Simulation summary

r2SCAN run on amorphous InGaZnO_x (In/Ga/Zn molar ratio 1/4/1), 12 Zn atoms, pristine structure from quench run 7 (remark: not checked against measurements; a learned potential made the glass) finished: mean initial-state ΔEB(Zn 1s) for the 7 sites with Zn–O coordination number 4 (zero at the mean of all Zn sites) = 0.16 eV, mean initial-state ΔEB(Zn 1s) for the 5 sites with Zn–O coordination number 5 (zero at the mean of all Zn sites) = -0.22 eV